Computed values

Compound, Space group, System, Method, Remark, Result
Mn2CoNi, "P4/mmm, No. 123", -, DFT (PBEsol), -, electronic density of states near the Fermi level (within about 0.2 eV) 0.861 states/eV per atom; Fermi velocity averaged over the Fermi surface 2.557 10⁵ m/s; spin polarization near EF 40.52 %; Voigt–Reuss–Hill shear modulus 87.86 GPa; VRH-averaged elastic modulus E 227.4 GPa; elastic constant C11 263.4 GPa
(010)-oriented AuGa surface, "Pnma, No. 62", 3.7 Å thick film, RPBE, doubtful, electronic density of states near the Fermi level (within about 0.2 eV) 0.347 states/eV per atom